First-principles data

[LAK ΔSCF on r2SCAN geometries] amorphous In2O3, In atom (with a share of the trapped electrons; neighbours O at 2.12, 2.15 and 2.22 Å; nearest metal In at 2.82 Å; 1.8 Å from the defect) at an O vacancy with one H 2.6 Å away (charge -1; as H on metal; the missing O was bonded to 4 In; the metals nearest to the vacant site are In at 1.8 Å, In at 2.1 Å, In at 2.3 Å, In at 3.0 Å and In at 3.9 Å) (remark: not checked against measurements; a learned potential made the glass; it may ionize in a larger cell; metals trap two of the electrons, and in HSE06 such forms are almost never as stable as charge +1; without the cell's charged background, about 0.2 eV higher per unit of positive charge): In 3d BE shift vs. mean In BE of the defect-free film = -0.23 eV
[r2SCAN ΔSCF] a-In-Zn-O (cation ratio In:Zn = 5:1), In atom (neighbours O at 2.07, 2.14, 2.17, 2.22 and 2.34 Å; H at 1.82 Å; nearest metal In at 3.17 Å; 1.82 Å from the defect) at interstitial H (charge -1; as H on metal; nearest metals In at 1.8 Å, In at 1.9 Å, Zn at 2.2 Å, Zn at 3.5 Å and In at 3.5 Å) (remark: not checked against measurements; a learned potential made the glass; usually not the lowest form at this charge; without the cell's charged background, about 0.2 eV higher per unit of positive charge): In 3d BE shift vs. mean In BE of the defect-free film = -0.41 eV